WMoS4 (P-6m2) was studied in DFT (LDA), where its formation energy per atom equals -1.1 eV/atom.

Hf2ZrBa3O9 (P4/mmm) was studied in DFT (r2SCAN), where its formation energy per atom equals -3.6 eV/atom.